Q: What does HSE06+D3(BJ) give for an O vacancy near the interface of amorphous Al2O3 on monolayer MoS2 (1.5 Å from interface 1 on the amorphous Al2O3 side) (remark: one site in one model; one charge is only metastable; this method missed its lab check)?
A: The Fermi level at the +1/0 charge-state crossover, relative to the monolayer MoS2 VBM is 2.23 eV.

Task: estimate the HSE06+D3(BJ) result for an O dangling bond (backed by two Hf) near the interface of amorphous HfO2 on monolayer MoS2 (1.2 Å into the amorphous HfO2 from interface 2) (remark: one site in one model; a metastable level; the defect moves or rebonds away from this site; this method missed its lab check).
Answer: Fermi level at the +1/0 charge-state crossover, relative to the monolayer MoS2 VBM 0.92 eV